Calculations on In3S (space group Imm2) with r2SCAN yield a density of states within about 0.2 eV of the Fermi level of 0.229 states/eV per atom and a mean Fermi velocity of 8.654 10⁵ m/s.

With HSE06, we obtain for SrSn₂Se₃ (space group Immm) (uniaxially strained by -1.2% along [010]) a calculated smallest direct gap of 1.095 eV, an energy relative to the unstrained cell of 1.357 meV/atom and a uniaxial stress, positive in tension of -1.554 GPa.

Calculations on MgSc₄Ir₂ (space group R3̄m) with rMS-RPBEl yield a formation energy of -0.59 eV per atom.

With PBEsol, we obtain for LiHTe (space group Pmc2₁) (+2.25% biaxial strain in (100), no Poisson relaxation) (remark: doubtful) an electron effective mass of 0.50 electron masses.